crystal, symmetry, system, theory, remark, formation enthalpy [eV]
monoclinic Cs3IrF6, "C2/m, no. 12", "F_i[0], 30-atom supercell, referenced to the pure elements", r2SCAN+D3(BJ)-ATM, doubtful: it includes the strain energy of another functional's geometry, -2.34
In6AlP5Sb2, P1, "neutral P interstitial, 28-atom cell, from the pure elements", DFT (PBEsol), doubtful, 1.83
monoclinic La2Pd4P3, "C2, no. 5", "P_Pd[0] (4-fold site), 36-atom supercell, referenced to the pure elements", DFT (r2SCAN), -, 2.24
orthorhombic IrWO5, "Amm2, no. 38", "v_Ir[0], 28-atom supercell, referenced to the pure elements", mBEEF, doubtful: it includes the strain energy of another functional's geometry, 1.30
TaRh6Pt5, Cmmm, "neutral Rh vacancy (next to 7 Pt, 4 Rh and 1 Ta), 36-atom cell, from the pure elements", r2SCAN+SOC, doubtful: it includes the strain energy of another functional's geometry, 1.70
trigonal In2AlP2As, "P3m1, no. 156", "v_In[0] (site 1 of 4), 48-atom supercell, referenced to the pure elements", DFT (r2SCAN), doubtful, 3.60
hexagonal Mg4Zn3, "P6/mmm, no. 191", "v_Zn[0], 42-atom simulation cell, Zn-rich chemical potentials", DFT (r2SCAN), -, 0.85
rhombohedral Ca3La2, "R-3m, no. 166", "H_i[0], 35-atom simulation cell, Ca-rich chemical potentials", PET-OMat-S (machine-learned potential), -, -0.74
triclinic Ti8ZnSb2, "P-1, no. 2", "v_Ti[0] (site 3 of 4), 33-atom supercell, referenced to the pure elements", PET-OMAD-S (machine-learned potential), -, 1.62
MgPtPdGe, F-43m, "neutral Pt vacancy, 32-atom cell, from the pure elements", PET-MAD-S 1.6 (machine-learned potential), -, 0.86
orthorhombic Ga8P6AsSb, "Amm2, no. 38", "Ga_P[0] (site 3 of 3), 32-atom supercell, referenced to the pure elements", DFT (PBEsol), -, 1.89
monoclinic In5AsSb4, "Cm, no. 8", "v_Sb[0] (site 2 of 4), 30-atom supercell, referenced to the pure elements", DFT (r2SCAN), doubtful, 2.51
monoclinic Ga7As5Sb2, "Cm, no. 8", "v_Sb[0] (site 2 of 2), 42-atom supercell, referenced to the pure elements", SCAN+rVV10, doubtful: it includes the strain energy of another functional's geometry, 2.47
tetragonal YIr2Si2, "P4/nmm, no. 129", "Ir_Y[0], 30-atom supercell, referenced to the pure elements", DFT (r2SCAN), doubtful: it includes the strain energy of another functional's geometry, 4.81
monoclinic InAl3N4, "Pm, no. 6", "v_N[0] (site 3 of 8), 32-atom supercell, referenced to the pure elements", r2SCAN+D3(BJ), doubtful: it includes the strain energy of another functional's geometry, 4.09
cubic V3Mn, "Pm-3n, no. 223", "Va_Mn[0], 32-atom simulation cell, V-rich chemical potentials", SevenNet-l3i5 (machine-learned potential), -, 1.83
Sc2In2GaN5, R-3m, "neutral N vacancy (next to 6 In), 30-atom cell, from the pure elements", PET-OMat-S (machine-learned potential), -, 1.42
rhombohedral LaYAsSb, "R3m, no. 160", "Sb_As[0], 28-atom supercell, referenced to the pure elements", hybrid DFT (HSE06), doubtful: it includes the strain energy of another functional's geometry, 0.71
tetragonal La2Ni4GaSi3, "P-4m2, no. 115", "La_Ni[0] (site 3 of 3), 30-atom supercell, referenced to the pure elements", DFT (r2SCAN), -, 2.71
rhombohedral Cd2Zn5S5Se2, "R3m, no. 160", "O_i[0], 42-atom supercell, referenced to the pure elements", DFT (PBEsol), -, 0.27
InGa2AlP4, I-4, "neutral Al vacancy, 40-atom cell, from the pure elements", GAM, doubtful: it includes the strain energy of another functional's geometry, 3.91
Sr2SnSb2, P4/mbm, "neutral H interstitial, 30-atom cell, from the pure elements", DFT (PBEsol), doubtful, 0.10
monoclinic In3Ga2AlP6, "Pm, no. 6", "v_In[0] (site 3 of 3), 24-atom supercell, referenced to the pure elements", DFT (PBEsol), -, 4.07
tetragonal Y2Pt3AlSi4, "P-4m2, no. 115", "N_i[0], 30-atom supercell, referenced to the pure elements", DFT (r2SCAN), -, 0.26
orthorhombic ScZnRhO4, "Imma, no. 74", "v_Zn[0], 28-atom supercell, referenced to the pure elements", DFT (PBEsol), doubtful, 3.51
Y2RhPt5, Pbam, "neutral H interstitial, 32-atom cell, from the pure elements", N12, doubtful: it includes the strain energy of another functional's geometry, -0.16
AlB2P3, Pmm2, "neutral Al vacancy, 48-atom cell, from the pure elements", DFT (PBEsol), doubtful: the cell isn't fully relaxed, 1.67
monoclinic Cu2CdGeSe4, "Pc, no. 7", "Ge_Cd[0], 32-atom supercell, referenced to the pure elements", hybrid DFT (HSE06), doubtful: it includes the strain energy of another functional's geometry, 1.92
HgZn3Se3Te, P3m1, "neutral O interstitial, 32-atom cell, from the pure elements", MACE-MPA-0 (machine-learned potential), -, 0.49
tetragonal TaW2, "I4/mmm, no. 139", "N_i[0], 27-atom simulation cell, W-rich chemical potentials", DFT (PBEsol), -, -1.02
monoclinic In3Al4As7, "Cm, no. 8", "H_i[0], 42-atom supercell, referenced to the pure elements", SCAN+rVV10, doubtful: it includes the strain energy of another functional's geometry, 1.58
tetragonal MoNi9Ga2, "P4/mmm, no. 123", "Mo_Ga[0], 48-atom supercell, referenced to the pure elements", DFT (r2SCAN), -, 1.54